r2SCAN+U run on SrNi2TeO6 (R3), at 300 K finished: upper cut-off frequency enclosing 50% of the integrated spectral thermal conductivity κ(ω) = 57 cm-1, upper cut-off frequency enclosing 90% of the integrated spectral thermal conductivity κ(ω) = 131 cm-1
r2SCAN run on Ga₂YLaO₆ (Pmc2₁, no. 26), at 300 K finished: κ_lat = 4.9 W m-1 K-1, isotopically pure lattice thermal conductivity = 4.9 W m-1 K-1, polycrystalline lattice thermal conductivity (100 nm grain size) = 3.4 W m-1 K-1, thermal diffusivity of the lattice = 1.7 mm²/s, isochoric heat capacity per unit volume = 2.88 MJ/(m³ K), heat-capacity-weighted mean anharmonic linewidth relative to frequency (%) = 2.7
r2SCAN run on wolframite indium niobate finished: static dielectric constant = 19.7
r2SCAN run on Ir₂Si (Pnma, no. 62) finished: phonon free energy at 50 K = 36 meV atom⁻¹, phonon free energy at 100 K = 33 meV atom⁻¹, phonon free energy at 200 K = 16 meV atom⁻¹, phonon free energy at 298 K = -11 meV atom⁻¹, phonon free energy at 600 K = -136 meV atom⁻¹, phonon free energy at 1000 K = -360 meV atom⁻¹
r2SCAN+rVV10 run on Zn₂BaAs₂ (Fddd, no. 70) finished: largest phonon frequency in the Brillouin zone = 238 cm-1, mean vibrational frequency = 130 cm-1, Debye temperature θD from the average phonon frequency = 249 K, largest frequency gap in the phonon band structure = 0 cm-1, ZPVE = 24.1 meV atom⁻¹, cv at 298 K = 0.287 kJ/(kg K)
r2SCAN run on Ag₂SrGeSe₂S₂ (C2, no. 5) finished: avg. on-site spring constant k of Ag = 52 N/m, avg. on-site spring constant k of Sr = 41 N/m, avg. on-site spring constant k of Ge = 237 N/m, avg. on-site spring constant k of Se = 110 N/m, avg. on-site spring constant k of S = 117 N/m
r2SCAN+rVV10 and r2SCAN run on In₂S₃ (indium(III) sulfide) (Imm2, no. 44) finished: single-crystal elastic constant C11 = 77.9 GPa, single-crystal elastic constant C12 = 7.9 GPa, single-crystal elastic constant C13 = 21.0 GPa, single-crystal elastic constant C22 = 52.6 GPa, single-crystal elastic constant C23 = 25.3 GPa, single-crystal elastic constant C33 = 33.5 GPa
r2SCAN+rVV10 run on Sr₃As₂ (strontium arsenide) (P3̄m1, no. 164) finished: avg. on-site spring constant k of Sr = 67 N/m, avg. on-site spring constant k of As = 76 N/m
r2SCAN run on SrBe3O4 (P-62c) finished: rms vibrational amplitude of strontium along a single axis at T = 0 K = 0.039 Å, rms vibrational amplitude of beryllium along a single axis at T = 0 K = 0.057 Å, rms vibrational amplitude of oxygen along a single axis at T = 0 K = 0.055 Å
r2SCAN with spin–orbit coupling run on AgTiO(AsO4) (C2/c) (remark: The holes are so heavy that they may hop rather than move in bands, which the calculation assumes) finished: intrinsic thermopower at 900 K = -725 μV/K
r2SCAN run on LaAlO₃ (LAO) (Imma, no. 74) finished: ΔEf = -3.62 eV atom⁻¹ [lab value: LaAlO3 (perovskite, R-3c): formation enthalpy -3.7345 eV/atom (298 K)]
r2SCAN run on Ag₂W₂O₇ (silver ditungstate) (P1̄, no. 2) finished: phonon free energy at 50 K = 63 meV atom⁻¹, phonon free energy at 100 K = 60 meV atom⁻¹, phonon free energy at 200 K = 45 meV atom⁻¹, phonon free energy at 298 K = 23 meV atom⁻¹, phonon free energy at 600 K = -81 meV atom⁻¹, phonon free energy at 1000 K = -274 meV atom⁻¹
r2SCAN+rVV10 run on MnK₂Se₂ (Ibam, no. 72), at 300 K finished: upper cut-off frequency enclosing 50% of the integrated spectral thermal conductivity κ(ω) = 33 cm-1, upper cut-off frequency enclosing 90% of the integrated spectral thermal conductivity κ(ω) = 97 cm-1
r2SCAN+rVV10 run on CdBeTe2 (Pmc21) finished: r.m.s. amplitude of vibration of tellurium parallel to the a axis at 298 K = 0.111 Å, u_rms(Te) along b at 298 K = 0.108 Å, square root of the c-axis mean-square displacement (MSD) of Te at 298 K = 0.102 Å
r2SCAN with spin–orbit coupling run on CdS (cadmium sulphide) (P6₃mc, no. 186) finished: undoped thermopower at 900 K with ∇T along a = -662 μV/K
r2SCAN run on GaNaSiO₄ (P6₃, no. 173) finished: single-crystal elastic constant C11 = 118 GPa, single-crystal elastic constant C12 = 46.6 GPa, single-crystal elastic constant C13 = 19.4 GPa, single-crystal elastic constant C33 = 89.9 GPa, single-crystal elastic constant C44 = 30.7 GPa
r2SCAN run on LBO (lithium triborate) finished: rms vibrational amplitude of lithium along a single axis at T = 298 K = 0.124 Å, rms vibrational amplitude of boron along a single axis at T = 298 K = 0.078 Å, rms vibrational amplitude of oxygen along a single axis at T = 298 K = 0.087 Å
HSE06 with spin–orbit coupling run on PtZnF₆ (R3̄, no. 148), hole transport (remark: The holes are so heavy that they may hop rather than move in bands, which the calculation assumes) finished: Seebeck coefficient α for a doping density of 1e+18/cm³ at 300 K = 849 μV/K, Seebeck coefficient α for a doping density of 1e+19/cm³ at 300 K = 651 μV/K, Seebeck coefficient α for a doping density of 1e+20/cm³ at 300 K = 452 μV/K, Seebeck coefficient α for a doping density of 1e+21/cm³ at 300 K = 252 μV/K
r2SCAN run on La₄O₄Se₂S (Amm2, no. 38) finished: La-projected mean phonon frequency = 136 cm-1, O-projected mean phonon frequency = 360 cm-1, Se-projected mean phonon frequency = 131 cm-1, S-projected mean phonon frequency = 166 cm-1
r2SCAN run on Cu5O2(AsO4)2 (P-1) (remark: without LO-TO splitting) finished: ω_max(Γ) = 824 cm-1
PBEsol with spin–orbit coupling run on SnGaCa (P6₃/mmc, no. 194) finished: Drude plasma frequency = 2.0 eV, Fermi-surface rms of the electron group velocity = 0.51 ×10⁶ m/s, logarithmic average phonon frequency ω_log = 12 meV, λ-weighted rms phonon frequency √⟨ω²⟩ = 16 meV, λ⟨ω²⟩ = 35 meV², energy below which phonons contribute 50% of the EPC constant λ = 14 meV
r2SCAN run on Al₂Fe₃Si₄ (Cmcm, no. 63) finished: Tc with μ* = 0.10 = 0.00 K, Tc with μ* = 0.16 = 0.00 K
r2SCAN run on MgNi2P (Pnma) (remark: without LO-TO splitting) finished: ω_max(Γ) = 404 cm-1
HSE06 with spin–orbit coupling run on tetragonal platinum monosulfide finished: relaxation-time-normalized electrical conductivity of the undoped crystal at 900 K = 0.0012 ×10¹⁸ per Ω m s